r2SCAN gives δ-Ni5Ga3 a bulk modulus of 188 GPa.

r2SCAN gives gallium titanium oxide (Ga2Ti7O6) (C2/m) a bulk modulus of 180 GPa.